DFT results

Task: estimate the DFT-r2SCAN result for IrO2 (space group P42/mnm) (-3% uniaxial strain along [110], other dimensions held).
Answer: density of states within about 0.2 eV of the Fermi level 0.454 states/eV per atom, energy relative to the unstrained cell 17.67 meV/atom and uniaxial stress, positive in tension -18.45 GPa

Q: What does DFT-PBEsol give for InH2F (space group No. 123) (-1% biaxial strain in the (001) plane)?
A: The density of states within about 0.2 eV of the Fermi level is 0.067 states/eV per atom, the energy relative to the unstrained cell is 1.256 meV/atom and the mean in-plane stress, positive in tension is -1.348 GPa.

Q: What does DFT-PBE give for LiBaBi (space group No. 189)?
A: The hole mass (harmonic mean over directions) is 0.143 m_e, the shear modulus (Hill average) is 15.57 GPa, the Young's modulus (Hill average) is 38.98 GPa, the elastic constant C11 is 38.33 GPa and the elastic constant C12 is 16.77 GPa.

Task: estimate the PBE+D3 result for BaSb2 (space group No. 12) (remark: doubtful: it includes the strain energy of another functional's geometry).
Answer: energy relative to the P21/m structure 79.86 meV/atom

Q: What does rigid-ion Morse (force field) give for ordered Ba0.5Sr0.5ZrO3 (space group No. 38) (remark: doubtful)?
A: The lowest optical phonon at the zone centre (negative if imaginary) is 75.82 cm⁻¹.

Q: What does DFT-PBEsol give for CaMg2Sb2 (space group No. 164) (-0.75% biaxial strain in the (0001) plane) (remark: without LO-TO splitting)?
A: The top optical phonon is 246 cm-1.

Task: estimate the DFT (LDA) result for a 2D sheet of molybdenum diselenide (MoSe2).
Answer: calculated smallest direct gap 1.645 eV

Q: What does DFT-PBEsol give for Sr2HfRuO6 (space group C2/m) (+3% biaxial strain in the (001) plane)?
A: The density of states within about 0.2 eV of the Fermi level is 0.280 states/eV per atom, the spin polarisation near the Fermi level is -96.83 %, the largest spin moment on one atom is 1.069 μB, the energy relative to the unstrained cell is 17.56 meV/atom and the mean in-plane stress, positive in tension is 7.441 GPa.

Q: What does DFT-PBE give for YHF2 (space group No. 123)?
A: The static permittivity is 7.0.

Task: estimate the DFT-PBE result for ZrMoS5 (space group No. 6) (remark: doubtful: the cell's symmetry or starting geometry may have kept it from a lower structure).
Answer: shortest distance from Mo to its first shell of neighbours 2.185 Å and longest distance from Mo to its first shell of neighbours 2.557 Å

Q: What does DFT-PBEsol give for MnFe2Sn (space group No. 123)?
A: The density is 9.256 g/cm³, the mean distance to the nearest neighbour is 2.555 Å and the mean distance from the Sn site to its 8 nearest neighbours is 2.558 Å.

Q: What does CHGNet 0.3.0 (machine-learned potential) give for a 2D sheet of germanium monosulfide (GeS) (-0.5% biaxial strain in its plane)?
A: The energy relative to the unstrained cell is 0.135 meV/atom and the mean in-plane stress, positive in tension is -0.088 N/m.

Q: What does LAK give for IrPt (space group No. 166)?
A: The calculated band gap is 0.00 eV.

Task: estimate the LDA (VWN) result for PbSiP2 (space group No. 156) (+1.6% biaxial strain in the (0001) plane).
Answer: calculated band gap 0.17 eV

Q: What does DFT-PBEsol give for BaSrZrPbO6 (space group No. 47)?
A: The density is 6.918 g/cm³, the mean distance to the nearest neighbour is 2.254 Å, the lattice constant a is 4.217 Å, the lattice constant b is 5.920 Å, the lattice constant c is 5.954 Å and the mean distance from the Pb site to its 6 nearest neighbours is 2.129 Å.

Task: estimate the PET-MAD-S 1.6 (machine-learned potential) result for ordered ZnSe0.4Te0.6 (space group No. 160).
Answer: lowest optical phonon at the zone centre (negative if imaginary) 33.95 cm⁻¹

Q: What does DFT-PBEsol give for InGa2ScN4 (space group P3m1) (+0.5% uniaxial strain along [0001]) (remark: without LO-TO splitting)?
A: The top optical phonon is 676 cm-1.

Task: estimate the DFT-PBE result for rutile magnesium fluoride (space group No. 136).
Answer: lattice constant a 4.684 Å, lattice constant c 3.084 Å, density 3.058 g/cm³, mean distance to the nearest neighbour 2.010 Å, shortest distance from F to its first shell of neighbours 2.010 Å and longest distance from F to its first shell of neighbours 2.019 Å
Measurements on it find a = 4.64, c = 3.06 Å (rutile) and a density of 3.15 g/cm³ (sellaite, specific gravity).

Task: estimate the EAM (force field) result for Fe3Co4Pt (space group Cmmm) (remark: doubtful: it relaxed to a cell whose proportions differ from the given one's by over 8%).
Answer: shear modulus (Hill average) 77.43 GPa, Young's modulus (Hill average) 208.0 GPa, Poisson's ratio (Hill average) 0.343, longitudinal speed of sound in a polycrystal 5.445 km/s, transverse speed of sound in a polycrystal 2.661 km/s and elastic Debye temperature 395.9 K

Task: estimate the DFT-PBE result for Ta2CN (space group No. 12).
Answer: calculated band gap 0.00 eV

Q: What does PBE+D3(BJ) give for NbW3S8 (space group No. 187) (+2% uniaxial strain along [0001], other dimensions held)?
A: The mean distance to the nearest neighbour is 2.423 Å, the shortest distance from W to its first shell of neighbours is 2.416 Å and the longest distance from W to its first shell of neighbours is 2.416 Å.

Q: What does rev-vdW-DF2 give for Mg3GeO4 (space group Cm)?
A: The lattice constant a is 4.284 Å, the lattice constant b is 4.220 Å, the lattice constant c is 9.796 Å, the density is 4.005 g/cm³, the mean distance to the nearest neighbour is 2.019 Å and the β of the conventional cell is 101.2 °.

Q: What does DFT-r2SCAN give for NbSeTe (space group No. 186)?
A: The density of states within about 0.2 eV of the Fermi level is 0.950 states/eV per atom.

Q: What does PET-OMAD-S (machine-learned potential) give for NaCl-type barium oxide?
A: The volume is 20.9 Å³/atom.

Task: estimate the DFT-PBEsol result for InScO3 (space group No. 194) (at 3 GPa) (remark: without LO-TO splitting).
Answer: top optical phonon 652 cm-1

Task: estimate the GW (G0W0@PBE) result for calcium chloride (CaCl2) (space group No. 225).
Answer: calculated band gap 7.58 eV
Experimentally, CaCl2 (Pnnm) has a band gap of 10.5 eV (single crystal, XPS and quantum yield).

Q: What does DFT-PBEsol give for PbCdSe2 (space group R-3m)?
A: The lattice constant a is 4.156 Å, the lattice constant c is 20.26 Å, the density is 7.851 g/cm³ and the mean distance to the nearest neighbour is 2.888 Å.

Task: estimate the DFT (LDA) result for YPd2Si2 (space group No. 139).
Answer: density of states within about 0.2 eV of the Fermi level 0.496 states/eV per atom

Q: What does DFT (LDA) give for MoRu (space group No. 187) (+1.2% biaxial strain in the (0001) plane)?
A: The density of states within about 0.2 eV of the Fermi level is 0.954 states/eV per atom, the mean Fermi velocity is 4.896 10⁵ m/s, the energy relative to the unstrained cell is 7.607 meV/atom and the mean in-plane stress, positive in tension is 6.998 GPa.

Task: estimate the MACE-MPA-0 (machine-learned potential) result for SnGeC3 (space group R3m).
Answer: volume 12.7 Å³/atom

Q: What does DFT-PBEsol give for Sn2ZrNbO6 (space group No. 160)?
A: The elastic constant C33 is 151.0 GPa and the elastic constant C44 is 57.01 GPa.

Q: What does SevenNet-0 (machine-learned potential) give for ordered PtNiGe0.5Si1.5 (space group No. 6) (-0.8% biaxial strain in the (001) plane)?
A: The energy relative to the unstrained cell is 0.902 meV/atom and the mean in-plane stress, positive in tension is -1.280 GPa.